| compound | symmetry | method | remark | energy of mixing ΔE_mix (reference states: Ba2MgMoO6 and Sr2MgMoO6, both in space group Fm-3m) [meV atom⁻¹] |
|---|---|---|---|---|
| Ba1 Mg1 Mo1 O6 Sr1 | F-43m | HSE | doubtful: it includes the strain energy of another functional's geometry | 6.226 |